Simulation summary

Q: What does AM05 give for Tl$_2$Ga$_2$AlAs$_5$ (R3m, rhombohedral) (remark: doubtful: it includes the strain energy of another functional's geometry)?
A: The E$_f$ is -0.12 eV per atom.